complexation equilibrium [Sn(H2O)5]²⁺ + C6H4N3⁻ ⇌ [Sn(C6H5N3)(OH)(H2O)2]⁺ + 2 H2O in water, ligand, in any protonation state: benzotriazole; DLPNO-CCSD(T)/CBS//B3LYP-D4 plus ωB97M-V/SMD solvation with no outer waters (remark: the same calculation in ωB97M-V/SMD missed its lab check; the method's mean absolute error on like measurements is 9.5 log units); log10 of the binding constant at 25 °C: 11.5
amorphous Si28B6P4O75 (BPSG, 3 B : 2 P : 14 Si), reaction Si-O + NH3 → Si-NH2 + H-O of one molecule with one Si-O bond, at one 1.61 Å bond picked as typical, with the attacked Si bonded to 4 O, and the leaving O to 2 Si at an angle of 139° to the bond; transition-state theory on r2SCAN+rVV10 (remark: not checked against measurements; the glass is a bond-switching model; a higher saddle may lie on the way; no tunnelling or back reaction); log10 of the prefactor in s⁻¹ (including the zero-point term, 900 °C): 12.4
clean Cu(111), intact adsorbed 1,2,4-triazole, coverage 1.14 per nm²; r2SCAN on r2SCAN+rVV10 geometries; work function with the adsorbate: 4.22 eV
bare W(110), reaction Mo(C6H6)2 → C12H11Mo* + H* (by C-H scission) at a full inhibitor layer of acetylacetone (enol) (bound by Hacac → C5H7O2* + ½ H2; 2.7 per nm²), 1.48 nm² cell; rev-vdW-DF2//r2SCAN+rVV10 (remark: not checked against measurements; a structure isn't fully relaxed; the top may be a constrained point on the way into the layer); transition-state energy (relative to the separated reactants): 2.82 eV; shift of the transition-state energy by the inhibitor (inhibited less uninhibited surface, each at its best site): 6.02 eV
fourth intermediate in the aqueous cleavage of the Si-N bond of SiH(NH2)2-NHSiH3 (a cluster model of hydrogen-rich nitride or polysilazane) by water (helped by H3PO4), 3 further explicit waters, etchant at 1 mol/L, associative path; at this point: adduct; ωB97M-V/SMD//B3LYP-D4; Si-N Wiberg bond order (bond to the leaving group): 0.67; intrinsic atomic orbital charge on the central Si: 1.49 e; intrinsic atomic orbital charge on the leaving N: -1.19 e
gaseous ScCl3(PH3), name: trichloro(phosphine)scandium; binary-encounter-Bethe (BEB) theory on Hartree-Fock orbitals with an ωB97M-V threshold (remark: not checked against measurements; Hartree-Fock's electronic state may differ from DFT's); peak total electron-impact ionization cross section: 16.7 Å²; electron energy at the peak of the ionization cross section: 69 eV
gas-phase ion-pair formation e⁻ + SnCl3(OiPr) → SnCl3⁻ + OiPr⁺ (rearranged) + e⁻; PBE0-D3(BJ)//ωB97X-D3(BJ) (remark: not checked against measurements); thermochemical threshold energy at 0 K: 4.62 eV
CCCCC* → CCC* + C2* on Rh(211); harmonic transition-state theory on optB88-vdW//rev-vdW-DF2 (remark: the same calculation in rev-vdW-DF2 missed its lab check on barriers); log10 of the forward rate constant in s⁻¹ (200 °C): 4.7; log10 of the forward rate constant in s⁻¹ (300 °C): 6.3; log10 of the forward rate constant in s⁻¹ (400 °C): 7.4; log10 of the backward rate constant in s⁻¹ (300 °C, per site at unit coverages): -0.9
strontium-doped Hf0.5Zr0.5O2 in the polar Pca2_1 phase, Sr on 3.12% of cation sites with compensating V_O on 1.56% of O sites, (001) film at +2% biaxial strain, one quasi-random Zr16Hf15SrO63 cell, single domain, axis 1 the long one and 3 along the polarization as counted from fluorite; GGA-PBEsol (remark: not checked against measurements); piezoelectric constant d33,f of a clamped film (along its normal): -6.16 pm/V
AlAs in F-43m, coherent twin boundary on (111), a rotation twin, under 2% tensile biaxial strain in the plane, repeated every 36 Å; HSE06 on r2SCAN geometries (remark: not checked against measurements; a shift away from the gap comes only from the repetition); theoretical band gap narrowing: -0.044 eV; valence band edge relative to the perfect crystal's: -0.001 eV; conduction band edge relative to the perfect crystal's: 0.043 eV
beta-N4Si3, V_Si–C_Si pair, charge 0, spin 1, about C1 symmetry, nucleus: Si with 4 N at 1.70 to 1.80 Å, 1.7 Å from the atom with the most spin; PBEsol on HSE06 geometries (remark: the ground state is unsure; the isotropic part lacks core polarization); isotropic ²⁹Si hyperfine coupling a: 11.2 MHz; axial ²⁹Si hyperfine coupling b (A∥ = a + 2b): -0.73 MHz
amorphous InGaZnO4, In atom (bonded to 5 O; to 6 O without the defect; 2.19 Å from the defect) at an O vacancy (charge +2; the missing O was bonded to 3 In and 1 Zn; nearest metals Zn at 1.7 Å, In at 2.2 Å, In at 2.3 Å, Ga at 3.1 Å and Ga at 3.3 Å); HSE06 on r2SCAN geometries (remark: such values missed their lab check, which had only other elements; a learned potential made the glass; includes a lasting rearrangement of the glass; the sign means little, as η is near 1); quadrupole coupling C_Q of ¹¹⁵In: 245 MHz
BiBr⁺ → Br⁺ + Bi (gas phase); ωB97M-V//ωB97X-D3(BJ) (remark: not checked against measurements); dissociation energy at 0 K: 6.28 eV
gaseous Te(CF3)2⁻, doublet, anion of: bis(trifluoromethyl)tellurium; ωB97X-D3(BJ); Te-C distance (center to ligand): 2.327 Å; C-Te-C angle: 146 degrees
hydrolysis of the Si–C bond of Si(CH3)3-CH3 (a low-k organosilicate cluster model) in aqueous solution, 3 further explicit waters, in pure water, dissociative path; ωB97M-V/SMD//B3LYP-D4 (remark: this method missed its lab check; no saddle was found, so a constrained structure stands in for it); Gibbs energy of the second transition state relative to the separated reactants (Si-O forms and H transfer, 25 °C): 208.9 kJ/mol
CH3NCH2* on Co/Si-terminated CoSi(100); rev-vdW-DF2; zero-point energy change on adsorption: 0.08 eV; net Bader charge on the adsorbate: -0.61 e; work function change on adsorption (one adsorbate per 1.17 nm²): -0.56 eV; highest harmonic wavenumber of the adsorbate: 3085 cm-1